Zr4C3N in R-3m, rhombohedral, ε_biax = +1.6% in the (10-10) plane, all other strains zero; GGA-PBE; average distance from each atom to its closest neighbor 2.331 Å; d_min(Zr–first shell) 2.308 Å; longest Zr bond length in the first coordination shell 2.419 Å
KMgBi in P4/nmm, tetragonal, [100]–[001] shear strain: +0.75%; GGA-PBE; average distance from each atom to its closest neighbor 3.239 Å; d_min(Bi–first shell) 3.017 Å; longest Bi bond length in the first coordination shell 3.022 Å
Au3Ag3Sn2 in Pmm2, orthorhombic, +1.6% strain along the [010] axis, no transverse cell relaxation; GGA-PBEsol; average distance from each atom to its closest neighbor 2.904 Å; d_min(Ag–first shell) 2.851 Å; longest Ag bond length in the first coordination shell 3.087 Å
Mo2S2SeTe in P3m1, trigonal, ε_biax = -3% in the (0001) plane, all other strains zero; rev-vdW-DF2; average distance from each atom to its closest neighbor 2.474 Å; d_min(Se–first shell) 2.522 Å; longest Se bond length in the first coordination shell 2.522 Å
AlGa3P4 in P-43m, cubic, ε_biax = +2.4% in the (001) plane, all other strains zero; GGA-PBEsol; average distance from each atom to its closest neighbor 2.395 Å; d_min(P–first shell) 2.394 Å; longest P bond length in the first coordination shell 2.397 Å
Ti3Ta2Nb3C4 in P3m1, trigonal, ε_biax = +3.6% in the (0001) plane, all other strains zero; r²SCAN; average distance from each atom to its closest neighbor 2.206 Å; d_min(Ta–first shell) 2.204 Å; longest Ta bond length in the first coordination shell 2.216 Å
TiMoSi2 in P21/m, monoclinic, -3.6% strain along the [001] axis, no transverse cell relaxation; GGA-PBEsol; average distance from each atom to its closest neighbor 2.487 Å; d_min(Mo–first shell) 2.492 Å; longest Mo bond length in the first coordination shell 2.573 Å
ScRh3Co3P4 in Pm, -3.6% uniaxial strain along [010], other dimensions held; GGA-PBEsol; average distance from each atom to its closest neighbor 2.262 Å; d_min(Co–first shell) 2.161 Å; longest Co bond length in the first coordination shell 2.778 Å
ZrVSe4 in Pc, monoclinic, ε_biax = +1.6% in the (001) plane, all other strains zero; GGA-PBEsol; average distance from each atom to its closest neighbor 2.543 Å; d_min(Zr–first shell) 2.574 Å; longest Zr bond length in the first coordination shell 2.800 Å
Hf3Zr2C5 in R-3m, rhombohedral, [0001]–[1-100] shear strain: +3.6%; GGA-PBEsol; average distance from each atom to its closest neighbor 2.274 Å; d_min(Hf–first shell) 2.268 Å; longest Hf bond length in the first coordination shell 2.329 Å
ZrSnS4, 2D sheet, uniaxially strained in-plane by +3%, normal to a shortest lattice vector, remaining dimensions unchanged; GGA-PBEsol; average distance from each atom to its closest neighbor 2.547 Å; thickness d from the bottommost to the topmost atom 2.874 Å; d_min(Zr–first shell) 2.545 Å; longest Zr bond length in the first coordination shell 2.641 Å
Mn2FeNi in P4/mmm, tetragonal, ε_biax = +1.5% in the (100) plane, all other strains zero; GGA-PBEsol (remark: doubtful); average distance from each atom to its closest neighbor 2.439 Å; d_min(Mn–first shell) 2.439 Å; longest Mn bond length in the first coordination shell 2.484 Å
IrInP in F-43m, cubic, in the unit cell of IrInAs; r²SCAN; average distance from each atom to its closest neighbor 2.679 Å; average distance from the P site to its 4 nearest neighbors 2.679 Å
MoSeTe, 2D sheet; r²SCAN; average distance from each atom to its closest neighbor 2.611 Å; thickness d from the bottommost to the topmost atom 3.537 Å; cell parameter a 3.405 Å; average distance from the Mo site to its 6 nearest neighbors 2.647 Å
Pd2Ni5 in Immm, orthorhombic, in the unit cell of Fe2Ni5; GGA-PBE; average distance from each atom to its closest neighbor 2.402 Å; average distance from the Pd site to its 12 nearest neighbors 2.538 Å
MgO in Fm-3m, cubic, ε_biax = +3% in the (001) plane, all other strains zero; GGA-PBEsol; average distance from each atom to its closest neighbor 2.105 Å; d_min(O–first shell) 2.105 Å; longest O bond length in the first coordination shell 2.168 Å
Al2PAs in P-4m2, +5.4% shear strain between [100] and [001]; GGA-PBE; average distance from each atom to its closest neighbor 2.399 Å; d_min(P–first shell) 2.379 Å; longest P bond length in the first coordination shell 2.431 Å
Cu3Al in Pmmn, orthorhombic, ε_biax = +1% in the (010) plane, all other strains zero; GGA-PBE; average distance from each atom to its closest neighbor 2.598 Å; d_min(Al–first shell) 2.602 Å; longest Al bond length in the first coordination shell 2.643 Å
γ′-NbCo3, ε_biax = -3% in the (001) plane, all other strains zero; GGA-PBE; average distance from each atom to its closest neighbor 2.490 Å; d_min(Co–first shell) 2.490 Å; longest Co bond length in the first coordination shell 2.528 Å
Sb2MnFeO6 in R3, rhombohedral, +3% strain along the [0001] axis, no transverse cell relaxation; GGA-PBEsol; average distance from each atom to its closest neighbor 1.949 Å; d_min(Mn–first shell) 1.904 Å; longest Mn bond length in the first coordination shell 2.034 Å
Sc2YN3 in Immm, orthorhombic, in the unit cell of Sc2InN3; GGA-PBE; average distance from each atom to its closest neighbor 2.246 Å; average distance from the Y site to its 6 nearest neighbors 2.334 Å
MgPb3O4 in I4mm, +2.25% biaxial strain in the (001) plane, other dimensions held; rev-vdW-DF2; average distance from each atom to its closest neighbor 2.160 Å; d_min(Pb–first shell) 2.363 Å; longest Pb bond length in the first coordination shell 2.380 Å
CsAu3Se2 in P-3m1, on the lattice of CsAu3S2; GGA-PBEsol; average distance from each atom to its closest neighbor 2.649 Å; average distance from the Se site to its 3 nearest neighbors 2.448 Å
15R-SiC, ε_biax = +2.4% in the (0001) plane, all other strains zero; GGA-PBEsol; average distance from each atom to its closest neighbor 1.903 Å; d_min(C–first shell) 1.900 Å; longest C bond length in the first coordination shell 1.924 Å